Calculated properties

r²SCAN gives LiLa3SiS7 [P63] a Vzz(Li) of 0.005 ×10²¹ V/m², a quadrupole asymmetry parameter for lithium of 0.00, a size of the Li NMR quadrupolar coupling CQ of 0.0050 MHz, a Li NQR frequency ν_NQR (highest line) of 0.0025 MHz, a Vzz(La) of -8.78 ×10²¹ V/m² and a quadrupole asymmetry parameter for lanthanum of 0.97.

r2SCAN+rVV10 gives P₂N₇H₁₂Br [#2] a Vzz(Br) of -2.40 ×10²¹ V/m², a quadrupole asymmetry parameter for bromine of 0.93, a size of the Br NMR quadrupolar coupling CQ of 17.9 MHz and a Br NQR frequency ν_NQR (highest line) of 10.2 MHz.

r²SCAN gives Ga₄Nb₂Hf [#139] a Vzz(Hf) of 20.4 ×10²¹ V/m², a quadrupole asymmetry parameter for hafnium of 0.00, a size of the Hf NMR quadrupolar coupling CQ of 1663 MHz, a Hf NQR frequency ν_NQR (highest line) of 356 MHz, a Vzz(Nb) of -9.26 ×10²¹ V/m² and a quadrupole asymmetry parameter for niobium of 0.00.

r²SCAN predicts that Ga₄Cu₃IrSr₂ [#115] has a Vzz(Sr) of -0.68 ×10²¹ V/m², a quadrupole asymmetry parameter for strontium of 0.87, a size of the Sr NMR quadrupolar coupling CQ of 5.04 MHz and a Sr NQR frequency ν_NQR (highest line) of 0.786 MHz.